Computed values

According to r2SCAN+U, Na3UF8 (I4/mmm) has a ΔEf of -3.43 eV/atom. At the DFT (r2SCAN) level, monoclinic BiTeO4 (Cc) shows a longitudinal piezoelectric e constant maximised over direction of 3.65 C m⁻², a piezoelectric coefficient d33 maximized over crystal orientation of 39.0 pC/N, a maximum piezoelectric strain constant in shear of 91.7 pC/N, a hydrostatic charge coefficient dh (absolute value) of 4.3 pC/N, a highest longitudinal piezoelectric coefficient g of 84.5 mV m/N and a largest electromechanical coupling k_t² of 17.4 %. At the DFT (r2SCAN) level, calcite-type scandium borate (R-3c) shows a fixed-lattice dE_CBM/dT at 300 K of -0.20 meV/K, a CBM ZPR (fixed lattice) of -270 meV and a conduction band edge shift at 300 K (fixed lattice) of -294 meV. At the r2SCAN+U level, monoclinic Mg4NiO5 (C2/m) (at a temperature of 300 K) shows a frequency ω at which the normalized cumulative κL reaches 50% of 111 cm-1 and a frequency ω at which the normalized cumulative κL reaches 90% of 351 cm-1. At the r2SCAN+SOC level, Cd2ZnSe2S (Cmc21) shows a thermoelectric power of the undoped crystal at 900 K of -641 uV/K. According to DFT (r2SCAN), monoclinic thulium niobate (TmNbO4) (C2/c) has a square root of the per-axis mean-square displacement (MSD) of Tm at 0 K of 0.030 Å, a square root of the per-axis mean-square displacement (MSD) of Nb at 0 K of 0.032 Å and a square root of the per-axis mean-square displacement (MSD) of O at 0 K of 0.055 Å. At the r2SCAN+U level, orthorhombic AlVO3 (Pnma) (remark: without LO-TO splitting) shows a highest Γ-point phonon frequency of 761 cm-1. At the DFT (r2SCAN) level, trigonal Sc9In3N2 (P-3m1) (remark: without LO-TO splitting) shows a highest Γ-point phonon frequency of 452 cm-1. According to r2SCAN+SOC, electrons in Sr2YTaO6 (P21/c) has a Seebeck coefficient at 900 K and a carrier concentration of 1e+18 cm⁻³ of -733 uV/K, a Seebeck coefficient at 900 K and a carrier concentration of 1e+19 cm⁻³ of -535 uV/K, a Seebeck coefficient at 900 K and a carrier concentration of 1e+20 cm⁻³ of -342 uV/K and a Seebeck coefficient at 900 K and a carrier concentration of 1e+21 cm⁻³ of -172 uV/K. According to r2SCAN+SOC, AgSn2TeS3 (R-3m) (remark: The undoped crystal's own electrons and holes change the coefficient by 10 μV/K or more up to 10¹⁹ per cm³ at 300 K, up to 10²⁰ at 600 K and up to 10²¹ at 900 K, and the second set's often at heavier doping and lower temperature too. Those values, of which some even have their sign reversed, hang on the gap, and on giving electrons and holes the same relaxation time. r2SCAN usually makes a gap too narrow. HSE06 gives these bands a gap of 0.49 eV) has a thermoelectric power of the undoped crystal at 300 K of 16 uV/K, a thermoelectric power of the undoped crystal at 600 K of -32 uV/K and a thermoelectric power of the undoped crystal at 900 K of -53 uV/K. According to r2SCAN+U, monoclinic BaMnGaF7 (C2/c) has a Ga–F nearest-neighbor distance of 1.87 Å, a Mn–F nearest-neighbor distance of 2.08 Å and a Ba–F nearest-neighbor distance of 2.69 Å. According to DFT (r2SCAN), calcite-type lutetium borate has a square root of the per-axis mean-square displacement (MSD) of Lu at 0 K of 0.031 Å, a square root of the per-axis mean-square displacement (MSD) of B at 0 K of 0.051 Å and a square root of the per-axis mean-square displacement (MSD) of O at 0 K of 0.056 Å. According to r2SCAN+rVV10, Ge2SeS (R3m) (at 300 K) has a lattice thermal conductivity (κl) along [100] of 2.5 W m⁻¹ K⁻¹, a κL,b of 2.5 W m⁻¹ K⁻¹ and a c-axis lattice thermal conductivity of 0.36 W m⁻¹ K⁻¹. At the r2SCAN+rVV10 level, hexagonal NaSrP (P-62m) (at a temperature of 300 K) shows a median mean free path of heat-carrying phonons of 33 nm, a v_median of heat-carrying phonons of 2.8 km/s and a median heat-carrier lifetime of 9.8 ps. According to r2SCAN+rVV10, monoclinic WTeSe (C2/m) (at a temperature of 300 K) has a median mean free path of heat-carrying phonons of 57 nm, a v_median of heat-carrying phonons of 2.2 km/s and a median heat-carrier lifetime of 20 ps. At the hybrid DFT (HSE06) level, monoclinic BaMg2Si2O7 (C2/c) shows an optical dielectric constant of 2.68, an index of refraction (n) of 1.64, a birefringence of 0.018, a R (below Eg) of 0.058 and an electronic contribution to the polarizability of 13.5 Å³ per formula unit. According to r2SCAN+U, rhombohedral WMoF6 (R-3) (at a temperature of 600 K) has a median mean free path of heat-carrying phonons of 8.9 nm, a v_median of heat-carrying phonons of 2.9 km/s and a median heat-carrier lifetime of 2.9 ps. According to DFT (r2SCAN), monoclinic Y2Ag2Se3S (Cm) (remark: signs depend on the cell's orientation) has an electronic part of the linear electro-optic coefficient r33 of -0.80 pm/V, an electronic part of the linear electro-optic coefficient r11 of 0.62 pm/V, an electronic part of the linear electro-optic coefficient r42 of 0.13 pm/V, an electronic part of the linear electro-optic coefficient r53 of -0.34 pm/V, an electronic part of the linear electro-optic coefficient r23 of 0.11 pm/V and an electronic part of the linear electro-optic coefficient r31 of -0.37 pm/V. According to r2SCAN+rVV10, orthorhombic BaPdS2 (Cmcm) has a percent change in lattice parameter a per 1% change in volume of 0.35, a percent change in lattice parameter b per 1% change in volume of 0.28 and a Δc/c (%) per 1% ΔV/V of 0.38. At the r2SCAN+U level, monoclinic LuMoO4 (C2/c) (at a temperature of 600 K) shows a percentage ratio of third-order to harmonic forces under classical thermal sampling of 21, a percentage of the inverse lifetime of heat-carrying phonons due to four-phonon collisions of 9 and a coherence contribution to lattice thermal conductivity in percent of 16. According to HSE06+SOC, conduction electrons in orthorhombic SnGeS2 (Pmc2_1) has a Seebeck coefficient at 900 K and a carrier concentration of 1e+18 cm⁻³ of -628 uV/K, a Seebeck coefficient at 900 K and a carrier concentration of 1e+19 cm⁻³ of -432 uV/K, a Seebeck coefficient at 900 K and a carrier concentration of 1e+20 cm⁻³ of -242 uV/K and a Seebeck coefficient at 900 K and a carrier concentration of 1e+21 cm⁻³ of -107 uV/K. According to r2SCAN+U, Ca2CrSbO6 (P21/c) has a Sb rms displacement from equilibrium along a, ⟨u_a²⟩^(1/2), at 298 K of 0.050 Å, a u_rms(Sb) along b at 298 K of 0.049 Å, a 298 K rms displacement ⟨u_c²⟩^(1/2) of antimony atoms of 0.050 Å, an O rms displacement from equilibrium along a, ⟨u_a²⟩^(1/2), at 298 K of 0.075 Å, a u_rms(O) along b at 298 K of 0.077 Å and a 298 K rms displacement ⟨u_c²⟩^(1/2) of oxygen atoms of 0.077 Å. According to DFT (r2SCAN), tetragonal LaCoSi3 (I4mm) has an electrical resistivity at 300 K of 28.0 μΩ·cm. According to DFT (r2SCAN), Bi2PdO4 (P4/ncc) (at 300 K) has a lattice thermal conductivity along the a axis within a single 100 nm grain of 3.0 W m⁻¹ K⁻¹, a lattice contribution to the thermal conductivity along b within one grain of size 100 nm of 3.0 W m⁻¹ K⁻¹ and a lattice contribution to the thermal conductivity along c within one grain of size 100 nm of 3.7 W m⁻¹ K⁻¹.